{"compound": "Sc3ZrN4", "space_group": "Pm-3m", "system": "spin-orbit: if heavy", "method": "phonons alone in r²SCAN, at 300 K", "phonon-limited resistivity at 300 K in r2SCAN, with any correction for spin-orbit coupling [μΩ cm]": 11.78, "mean free path of electrons at 300 K in r2SCAN, with any correction for spin-orbit coupling [nm]": 16.2}